Li2MgCdAs2 in P-4m2
functional: PBEsol
frequency of the highest optical mode at Γ in the computed cell: 366.7 cm-1

SnPb2O4 in P1, no. 1, under biaxial strain of +3% in the (001) plane
functional: rVV10
remark: without LO-TO splitting
highest-frequency Γ mode without LO–TO splitting: 586 cm-1

TaMoW6 in P4/mmm, no. 123
functional: PBEsol
stiffness matrix element C44: 132.9 GPa
ν (Hill average): 0.294
vL (polycrystal): 5.253 km s⁻¹
speed of sound (shear waves, polycrystal): 2.839 km s⁻¹
θD from elastic constants: 375.6 K

Fr2AuScBr2Cl4 in I4/mmm, no. 139
functional: PET-MAD-S 1.6 (machine-learned potential)
atomic volume: 32.5 Å3/atom

ordered Cs1.5Rb0.5N3Br in P4, no. 75
functional: LDA
computed bandgap: 4.09 eV

Ag2LiAsSe4 in I-4
functional: HSE06
atomic volume: 25.4 Å3/atom

Ba4SbI5 in C2/m, no. 12
functional: PBEsol
remark: doubtful: differences from other cells or methods may come from unequal k-meshes, smearings or other settings
direction-averaged optical dielectric constant: 4.549

Co3PtSi4 in R3, no. 146
functional: HSE06
density of electronic states g(E) within roughly 0.2 eV on either side of the Fermi level: 0.320 states/eV per atom